Simulation summary

crystal & space group & functional & result \\
\hline
La4Bi2PN2 & C2/m, #12 & r2SCAN+rVV10 & second-order elastic constant C44 29.8 GPa; second-order elastic constant C55 10.4 GPa; second-order elastic constant C66 35.1 GPa; second-order elastic constant C15 10.2 GPa; second-order elastic constant C25 1.9 GPa; second-order elastic constant C35 2.6 GPa \\
Y2TiS5 & Pnma, #62 & DFT (r2SCAN) & second-order elastic constant C11 128 GPa; second-order elastic constant C12 74.6 GPa; second-order elastic constant C13 49.8 GPa; second-order elastic constant C22 180 GPa; second-order elastic constant C23 64.7 GPa; second-order elastic constant C33 150 GPa \\
Sr2IrPtIn4 & Amm2 & DFT (r2SCAN) & second-order elastic constant C11 101 GPa; second-order elastic constant C12 69.1 GPa; second-order elastic constant C13 32.7 GPa; second-order elastic constant C22 113 GPa; second-order elastic constant C23 40.1 GPa; second-order elastic constant C33 72.6 GPa \\
Sm2SnS5 & Pbam & DFT (r2SCAN) & second-order elastic constant C11 126 GPa; second-order elastic constant C12 42.0 GPa; second-order elastic constant C13 50.5 GPa; second-order elastic constant C22 138 GPa; second-order elastic constant C23 66.8 GPa; second-order elastic constant C33 161 GPa \\